Zr(CH3O)(MeCp) adsorbed on Si-terminated ZrSi2(021) (axes c < a < b); r2SCAN+rVV10//rev-vdW-DF2 (remark: the same calculation in rev-vdW-DF2 missed its lab check); formation energy relative to Zr(s), CH₄(g), H₂O(g) and H₂(g) 3.55 eV
initially bare Cu₂O(111) after substitution of 0.8 O per nm², each by 2 Cl, cell area 1.24 nm²; r2SCAN+rVV10 (remark: a rebuilt layer, which a real surface needn't reach; its electronic state is in doubt); pre-modification mean Bader charge, lifted surface Cu bonded to 2 added Cl 0.32 e; mean Bader charge of lifted surface Cu bonded to 2 Cl from the added atoms, after modification 0.51 e
amorphous In-Ga-Zn oxide (In:Ga:Zn = 10:1:1), O atom (bonded to 3 In; 2.02 Å from the defect) at an O vacancy (charge +2; the missing O was bonded to 2 In and 1 Zn; nearest metals In at 2.4 Å, Zn at 2.5 Å, In at 2.6 Å, In at 3.3 Å and In at 3.6 Å); r2SCAN (remark: such values missed their lab check; a learned potential made the glass; the structure isn't a minimum in HSE06; includes a lasting rearrangement of the glass); electric quadrupole coupling constant C_Q of the O-17 nucleus -3.42 MHz; electric field gradient asymmetry parameter 0.68
initially clean amorphous HfO₂ after adsorption of 15.1 HF/nm², reaction HF(g) → HF(surface, split or whole), cell area 1.20 nm²; RPBE//r2SCAN+rVV10 (remark: not checked against measurements; a rebuilt layer, which a real surface needn't reach; one patch of a glass that a learned potential made); mean ΔE_rxn from 10.0 nm⁻² up to this coverage -0.51 eV
amorphous phase of In-Ga-Zn-O with 4:2:3 cation stoichiometry, In atom (neighbours O at 2.00, 2.05, 2.07 and 2.08 Å; nearest metal Ga at 3.17 Å; 2.9 Å from the defect) at an O vacancy holding one H (charge 0; as H on metal; the missing O was bonded to 2 In and 1 Zn; nearest metals Zn at 1.9 Å, In at 1.9 Å, In at 2.9 Å, In at 2.9 Å and Ga at 3.2 Å); HSE06 on r2SCAN geometries (remark: a learned potential made the glass; this form is never the stable one in HSE06); s-projected atomic spin population (PAW sphere) -0.001 electrons; p-orbital spin population in the atom's PAW sphere -0.001 electrons; d-projected spin population within the atomic PAW sphere 0.000 electrons
bare Ir(111) slab, C atom (in C2H6N; bonded to 3 H and N; one of 2 alike) of the adsorbed product of the step Ta(NMe2)5 → Ta(NMe2)4* + NMe2*, areal coverage of 0.98 per square nanometer; RPBE ΔSCF on r2SCAN+rVV10 geometries (remark: its lab check passed, but had no case like this; the product may have lower forms); C 1s core-level binding energy (CLBE, Fermi-level reference, aligned to one measured peak) 284.92 eV
Si diffusion along the Σ7 (321)[-111] symmetric tilt grain boundary in bcc Mo; PBEsol (remark: the same calculation in r2SCAN missed its lab check); E_m of the Si–vacancy complex on Mo sites, ∥ [1̄11] 1.69 eV; E_m of the Si–vacancy complex on Mo sites, ∥ [14̄5] 2.58 eV; activation energy for migration of the Si interstitial or interstitialcy along [1̄11] 0.29 eV; activation energy for migration of the Si interstitial or interstitialcy along [14̄5] 3.14 eV
cyclic CCCHCHCH adsorbed on the Pt(111) surface; optB88-vdW//rev-vdW-DF2 (remark: the same calculation in rev-vdW-DF2 missed its lab check); reaction energy of formation from gaseous CH₄ and gaseous H₂ 6.36 eV
8-formula-unit perovskite BaZrO₃ cell containing 1 Ga and 1 Nb in place of Zr atoms, lowest-energy arrangement identified, zero stress, space group C2/m; DD-PBE0 on r2SCAN+rVV10 geometries (remark: not checked against measurements; its symmetry isn't settled); theoretical energy gap 4.36 eV
aqueous-phase scission of the aluminum–oxygen bond in Al(OH)F(H₂O)-OAl(OH)₂(H₂O) (a molecular model for Al₂O₃) by HCl, 1 M pre-complexed etchant, +3 explicit H2O, new metal-ligand bond forms first; PBE0-D3(BJ)/SMD//B3LYP-D4 (remark: this method missed its lab check; the metal has fewer neighbors than in many solids, so may react far more easily than its film; the metal may hold too few waters; ωB97M-V's barriers on metals are below measured ones; forms with a further bridge, which can be much lower, were left out); ΔG‡(25 °C, largest rise from reactants or any earlier minimum) 67.8 kJ/mol; decadic logarithm of the Eyring–Polanyi rate per bond in s⁻¹ at 25 °C with the pre-formed etchant complex at 1 mol dm⁻³ 0.9
P21/c-phase HfO₂ with an uncompensated oxygen-vacancy concentration of 3.12% of oxygen sites, constrained to polar-phase (001) (ε_biaxial = -2%), own most stable orientation, Hf₃₂O₆₂ per cell; HSE06 on r2SCAN+rVV10 geometries (remark: not checked against measurements); total energy relative to the ferroelectric orthorhombic (Pca2_1) film -49.1 meV per formula unit
amorphous indium zinc oxide with an atomic In:Zn ratio of 2:1, Zn atom (bonded to 4 O; 3.61 Å from the defect) (the higher in shift of 2 such) at an O vacancy (charge 0; the missing O was bonded to 1 In and 3 Zn; nearest metals Zn at 1.9 Å, In at 2.2 Å, Zn at 2.3 Å, Zn at 2.3 Å and In at 3.3 Å); r2SCAN (remark: not checked against measurements; a learned potential made the glass; includes a lasting rearrangement of the glass; with the core hole its sign may differ); initial-state chemical shift of the Zn 1s binding energy from its mean in the defect-free film 0.09 eV; initial-state ΔBE(Zn 1s) vs. the same atom without the defect -0.06 eV
adsorbate-free Au(111) surface, ordered monolayer of the phosphonic acid C11H25O4P (R-PO(OH)2 → RPO3H* + ½ H2, R = 11-hydroxyundecyl), surface density 3.43 molecules per nm², 1 in each cell; BEEF-vdW on rev-vdW-DF2 geometries (remark: not checked against measurements; without the herringbone reconstruction); SAM formation energy per molecule vs the unfunctionalized surface and gas-phase precursor (negative if exothermic) -0.76 eV; work function of the bare surface 5.35 eV
amorphous SiO₂ surface carrying 4.1 × 10¹⁴ OH/cm², band of the antisymmetric Hf-O stretch of O bonded to C and Hf (mixed with the O-C stretch of CH3 bonded to O; one mode per cell) at the reacting site before the step O-H* + O-Hf(OMe)3* → (O)2Hf(OMe)2* + MeOH (earlier: Hf(OMe)4 monomer binds at O-H and loses OMe as MeOH), simulation cell of 1.5 nm²; r2SCAN+rVV10 (remark: one small patch, and a learned potential made the glass); average length of the stretching bonds 1.911 Å; bond-projected interatomic force constant in Cartesian coordinates 23.9 eV/Å²
bare Ta(110), ordered monolayer of the carboxylic acid C7HF5O2 (R-COOH → RCOO* + ½ H2, R = pentafluorophenyl); BEEF-vdW on rev-vdW-DF2 geometries (remark: not checked against measurements; a small difference, which magnifies errors; at one density or more, a carboxylate has bent over, and binds through its carbon too); incremental reaction energy per added molecule (3.26 → 3.72 nm⁻², negative if exothermic) -1.2 eV; incremental reaction energy per added molecule (3.72 → 4.35 nm⁻², negative if exothermic) -1.4 eV
Mg-substituted perovskite SrZrO₃ (1 Mg on Sr sites per 8 formula units), relaxed to zero stress, space group Pm, pseudocubic lattice a ≤ b ≤ c; PBEsol on r2SCAN+rVV10 geometries (remark: not checked against measurements); mean Born effective charge Z*_aa of Zr 5.96 e; mean Zr BEC along b 5.83 e; avg. Zr Born effective charge (BEC, cc component) 5.75 e; mean Born effective charge Z*_aa of O -2.80 e; mean O BEC along b -2.75 e; avg. O Born effective charge (BEC, cc component) -2.73 e
Si(100)-(2×1) surface made up of H–Si–Si–OH dimers with all OH groups on one side of the row, band of the torsion of CH3 bonded to C (mixed with the skeletal bend at Hf bonded to three N and O; skeletal bend at N bonded to two C and Hf; one mode per cell) at the reacting site after the step O-H* + Hf(NEtMe)4 → O-Hf(NEtMe)3* + HNEtMe, simulation cell of 1.2 nm²; r2SCAN+rVV10 (remark: not checked against measurements; the product may have lower forms); I_IR per cell (E ⊥ surface) 1.1 km/mol
amorphous phase of In-Ga-Zn-O with 2:3:1 cation stoichiometry, O atom (bonded to 2 In and 1 Ga; 2.82 Å from the defect) at an O vacancy (charge 0; the missing O was bonded to 1 In and 2 Ga; nearest metals Ga at 1.6 Å, In at 1.7 Å, Ga at 2.2 Å, Zn at 2.9 Å and In at 3.1 Å); r2SCAN (remark: not checked against measurements; a learned potential made the glass; with the core hole its sign may differ); initial-state chemical shift of the O 1s binding energy from its mean in the defect-free film 0.49 eV; initial-state ΔBE(O 1s) vs. the same atom without the defect 0.25 eV
amorphous Ga-Zn oxide (Ga:Zn = 1:1), O atom (bonded to 2 Ga and 2 Zn; 2.94 Å from the defect) at an O vacancy holding one H (charge +1; as H on metal; the missing O was bonded to 1 Ga and 2 Zn; nearest metals Zn at 1.7 Å, Zn at 2.0 Å, Ga at 2.9 Å, Ga at 3.0 Å and Ga at 3.4 Å); HSE06 on r2SCAN geometries (remark: such values missed their lab check; a learned potential made the glass); electric quadrupole coupling constant C_Q of the O-17 nucleus 3.43 MHz
GaF₃(011̄2) with an extra GaF₃ formula unit, reaction Ga* + 3 F* + 2 HI(g) → GaFI2(g) + 2 HF(g) at the added Ga atom (originally bonded to 6 F), cell area 2.01 nm²; RPBE//r2SCAN+rVV10 (remark: r2SCAN+rVV10 missed its lab check on which materials etch); ΔE_rxn per atom removed (overall reaction) -0.24 eV
short-circuited Al(110)/ZrO₂(001)/Al(110) capacitor with a polar Pca2_1 film, 8 cation planes thick, fcc Al strained to fit the film, abrupt single-domain model, polarization counted from cubic fluorite, polarized from bottom to top, with one O moved from the film's outermost layer into the electrode at the top interface, one per 80 Å², neutral cell; r2SCAN+rVV10 (remark: this method missed its lab check; the electrode is strained by up to 6.5%; an electrode reconstructed); energy change on moving that oxygen atom into the electrode 0.30 eV
glassy Nb₂O₅, reaction Nb-O + NH3 → Nb-NH2 + H-O of one molecule with one Nb-O bond, arithmetic mean across 3 typical bonds; rev-vdW-DF2 on r2SCAN+rVV10 geometries (remark: barely checked against measurements; a learned potential made the glass; probably about 0.2 eV too low, to judge by coupled cluster on molecules; the search is unsure in glasses with a metal; at some sites the attacked bond doesn't fully break); transition state energy E_TS (referenced to the free gas and pristine glass) 1.59 eV
organosilicate glass (SiCOH) with one methyl group to each Si (modelled as Si22C22O33H66), reaction Si-O + H2S → Si-SH + H-O of one molecule with one Si-O bond, at one 1.62 Å bond picked as typical, with the attacked Si bonded to 3 O and 1 C, and the leaving O to 2 Si at an angle of 148° to the bond, with the molecule beside it, before it reacts; r2SCAN+rVV10 (remark: the glass is a bond-switching model); d(Si–O) between the attacked and leaving atoms 1.62 Å; interatomic distance from the attacked Si center to the S of the reacting molecule 4.17 Å; r(S_mol···H_transferred) 1.35 Å; d(O_leaving–H_transferred) 2.18 Å
ZB GaAs, arsenic-site silicon neighboring an arsenic monovacancy, charge -1, spin 1/2, about C1 symmetry, nucleus: Ga with 3 As at 2.48 to 2.49 Å, with the most spin; PBEsol on HSE06 geometries (remark: this charge is never the stable one); N↑ − N↓ in the atom's Voronoi cell 0.334 electrons